Calculated properties

Crystal & System & Theory & Result \\
\hline
free pair of neutral beryllium and cobalt atoms & for the lowest-energy unrestricted determinant found & scalar-relativistic r2SCAN & expectation value of S² (0.1 Å apart) 0.75; expectation value of S² (0.125 Å apart) 0.75; expectation value of S² (0.15 Å apart) 0.75; expectation value of S² (0.2 Å apart) 0.75; expectation value of S² (0.25 Å apart) 0.75; expectation value of S² (0.3 Å apart) 0.75 \\
free pair of neutral bromine and tantalum atoms & for the lowest-energy unrestricted determinant found & scalar-relativistic r2SCAN & expectation value of S² (0.8 Å apart) 0.00; expectation value of S² (0.9 Å apart) 0.00; expectation value of S² (1 Å apart) 0.00; expectation value of S² (1.1 Å apart) 0.00; expectation value of S² (1.2 Å apart) 2.01; expectation value of S² (1.3 Å apart) 1.01 \\
free pair of neutral manganese and bromine atoms & for the lowest-energy unrestricted determinant found & scalar-relativistic r2SCAN & expectation value of S² (0.25 Å apart) 2.01; expectation value of S² (0.3 Å apart) 2.01; expectation value of S² (0.35 Å apart) 2.00; expectation value of S² (0.4 Å apart) 2.01; expectation value of S² (0.45 Å apart) 2.01; expectation value of S² (0.5 Å apart) 2.04 \\
free pair of neutral cadmium and iridium atoms & for the lowest-energy unrestricted determinant found & scalar-relativistic r2SCAN & expectation value of S² (1.5 Å apart) 0.76; expectation value of S² (1.6 Å apart) 0.75; expectation value of S² (1.8 Å apart) 0.83; expectation value of S² (2 Å apart) 0.86; expectation value of S² (2.2 Å apart) 3.78; expectation value of S² (2.4 Å apart) 3.78 \\
an isolated pair of neutral Co and Tl atoms & lowest electronic state found, spin-unrestricted & scalar-relativistic r2SCAN & expectation value of S² (1.4 Å apart) 0.00; expectation value of S² (1.5 Å apart) 0.31; expectation value of S² (1.6 Å apart) 2.11; expectation value of S² (1.8 Å apart) 2.09; expectation value of S² (2 Å apart) 2.05; expectation value of S² (2.2 Å apart) 2.09 \\
free pair of neutral calcium and tungsten atoms & for the lowest-energy unrestricted determinant found & scalar-relativistic r2SCAN & expectation value of S² (2.2 Å apart) 6.28; expectation value of S² (2.4 Å apart) 12.04; expectation value of S² (2.6 Å apart) 12.03 \\
free pair of neutral calcium and chromium atoms & for the lowest-energy unrestricted determinant found & scalar-relativistic r2SCAN & expectation value of S² (0.5 Å apart) 0.00; expectation value of S² (0.6 Å apart) 0.00; expectation value of S² (0.7 Å apart) 0.00; expectation value of S² (0.8 Å apart) 0.00; expectation value of S² (0.9 Å apart) 2.01; expectation value of S² (1 Å apart) 2.00 \\
an isolated pair of neutral V and In atoms & lowest electronic state found, spin-unrestricted & scalar-relativistic r2SCAN & expectation value of S² (0.6 Å apart) 2.02; expectation value of S² (0.7 Å apart) 2.02; expectation value of S² (0.8 Å apart) 2.02; expectation value of S² (0.9 Å apart) 2.02; expectation value of S² (1 Å apart) 2.02; expectation value of S² (1.1 Å apart) 6.01 \\